r²SCAN+rVV10//rev-vdW-DF2 predicts that the reaction MoO2(acac)2(g) + 1/3 (CH3)2NNH2(g) → Mo(s) + 1/3 CH3NCH2(g) + 11/3 CH3CHO(g) + 1/3 HCN(g) + 7/3 CO(g) (acac: acetylacetonate) (remark: this method missed its lab check, putting depositions too far uphill) has a reaction energy without zero-point or thermal corrections of 7.03 eV, a Gibbs free energy change at 200 °C for gaseous reactants and products each at 1 bar of 2.25 eV, a Gibbs free energy change at 300 °C for gaseous reactants and products each at 1 bar of 1.35 eV and a Gibbs free energy change at 400 °C for gaseous reactants and products each at 1 bar of 0.47 eV.
RPBE//rev-vdW-DF2 predicts that the reaction Mo3Si(s) + MoO2Br2(g) → MoBr2(s) + SiO2(s) + 3 Mo(s) (remark: this method missed its lab check, putting depositions too far uphill) has a reaction energy without zero-point or thermal corrections of -2.05 eV, a Gibbs free energy change at 200 °C for gaseous reactants and products each at 1 bar of -0.83 eV, a Gibbs free energy change at 300 °C for gaseous reactants and products each at 1 bar of -0.59 eV and a Gibbs free energy change at 400 °C for gaseous reactants and products each at 1 bar of -0.36 eV.